Formula & Symmetry & Case & Theory & Remark & Theoretical band gap [eV] & measured \\
\hline
Pd2S3Se & Pc, #7 & two-dimensional structure, 3L & hybrid DFT (HSE06) & - & 1.08 & - \\
AuIn & - & (001)-oriented slab, about 13 Å thick, with tin in place of the outermost indium & hybrid DFT (HSE06) & - & 0.00 & - \\
F3InTl & C2/m, #12 & (010)-oriented surface, 4.4 Å slab & HISS & - & 4.75 & - \\
Te4Zr5 & I4/m, #87 & - & hybrid DFT (HSE06) & - & 0.00 & - \\
BiCaCu & P4/nmm, #129 & - & hybrid DFT (HSE06) & - & 0.00 & - \\
Sc2PtPdGa4 & - & (010) film, about 8 Å thick (on the ordered crystal's own axes), with In for the outermost Ga & DFT (r2SCAN) & - & 0.00 & - \\
Bi2SSe2 & R3m & sheet, 2 layers & r2SCAN+D3(BJ) & - & 0.85 & - \\
Ir3Pt3Rh2 & C222, #21 & - & hybrid DFT (HSE06) & - & 0.00 & - \\
AlB2-type hafnium diboride & P6/mmm, #191 & - & HSE03 & - & 0.00 & band gap = 0 eV (a metal, no gap) \\
As5Ga6Sb & Cm, #8 & - & DFT-PBEsol & doubtful: the gap is so narrow that the bands may be crossed or inverted & 0.03 & - \\
Bi4O10SiSn & Cm, #8 & - & optB88-vdW & - & 2.25 & - \\
Au (gold) & R-3m, #166 & (0001)-oriented surface, 21.4 Å slab & DFT-PBEsol & - & 0.00 & bulk Au (phase not stated): band gap = 0 eV (a metal, no gap) \\